LaIr3B2 (P6/mmm); r2SCAN; unscreened free-carrier plasma energy ħω_p 3.95 eV; minimum unscreened ħω_p over polarizations 3.46 eV; position of the lowest plasmon resonance 14.01 eV; solar absorptance of an opaque sample 47 %; visible light transmission (VLT) through a 10 nm film 21 %; spectral extent of optical hyperbolicity 0.00 eV
ScIrZn (Cmcm, orthorhombic); r2SCAN (remark: metallic, and in good metals electrons carry most of the heat); ratio of bulk modulus to shear modulus 2.62; longitudinal elastic wave velocity (v_l) 4.64 km s⁻¹; speed of sound (transverse waves) 2.33 km s⁻¹; average sound velocity 2.62 km s⁻¹; Debye temperature T_D 305 K; κ_L,min 0.79 W/(m·K)
Na2Cd2PoO6 (C2/m); r2SCAN; energy separation ΔE to the next valence band 0.18 eV
MgTi₄Ni₅ (P4/mmm, tetragonal); r2SCAN; G 42.2 GPa; tensile modulus 115 GPa; Poisson's ratio σ 0.36; density 6.22 g/cm3; bulk modulus under hydrostatic loading 139 GPa; A_U 0.50
MoRh₆Ga (P4/mmm, tetragonal); r2SCAN; intensity reflection coefficient at 450 nm 72 %; intensity reflection coefficient at 550 nm 74 %; intensity reflection coefficient at 633 nm 69 %; intensity reflection coefficient at 650 nm 68 %
Sc₆CuAl₅ (Cmmm, orthorhombic); r2SCAN; mean Bader charge on scandium atoms 1.33 e; mean Bader charge on copper atoms -1.30 e; mean Bader charge on aluminum atoms -1.34 e
Ba₂Pt₄Bi₃Sb (P4̄m2, tetragonal); r2SCAN+rVV10; 5p-projected electron count per Ba site in the occupied bands 6.0; E_F-referenced center of mass of the occupied Ba 5p partial DOS -13.66 eV; 5d-projected electron count per Pt site in the occupied bands 9.2; E_F-referenced center of mass of the occupied Pt 5d partial DOS -3.17 eV; 6s-projected electron count per Bi site in the occupied bands 1.8; E_F-referenced center of mass of the occupied Bi 6s partial DOS -11.34 eV
Zr₃S₄ (P1̄, triclinic); r2SCAN; density of states at the Fermi energy 0.34 per eV per atom
Mg4Pt2InGe (P-6m2); r2SCAN; ε_1 at 633 nm -4.3; ε″(633 nm) 21
Y₅Ru₄Ag (P4/mmm, tetragonal); r2SCAN; d_NN(Y–Ru) 2.88 Å; d_NN(Y–Ag) 3.16 Å
PtAuZn (P2/m, monoclinic); r2SCAN; unscreened free-carrier plasma energy ħω_p 6.68 eV; minimum unscreened ħω_p over polarizations 5.79 eV; plasmonic FOM (−Re ε/Im ε) at 633 nm 0.50; solar absorptance of an opaque sample 33 %; visible light transmission (VLT) through a 10 nm film 27 %; spectral extent of optical hyperbolicity 0.00 eV
Sr₃CaIrO₆ (R3̄c, rhombohedral); r2SCAN; m_e* 4.60 m₀
manganese(II) hexafluoroarsenate (I4̄2d, tetragonal); r2SCAN+U; ∂E_g/∂p -134 meV/GPa; computed bandgap volume deformation potential α_V 2.67 eV; computed dE_g^dir/d ln V 2.67 eV; relative change in magnetic moment per unit volumetric strain, (dM/M)/(dV/V) 0.00; bulk modulus under hydrostatic loading 19.9 GPa
CeB2O4Br (P-1); r2SCAN+U; saturation magnetization 0.10 T
Ba₂GaZrSe₅ (Cmc2₁, orthorhombic); r2SCAN+rVV10; computed band gap 0.00 eV
In₂VBr₅ (Fmm2, orthorhombic); r2SCAN+U+rVV10; main component V_zz of the EFG tensor at In -1.07 ×10²¹ V/m²; (V_xx − V_yy)/V_zz at the In site 0.60; In quadrupolar coupling magnitude 20.0 MHz; position of the highest-frequency peak in the indium NQR spectrum 3.23 MHz; main component V_zz of the EFG tensor at V -10.1 ×10²¹ V/m²; (V_xx − V_yy)/V_zz at the V site 0.67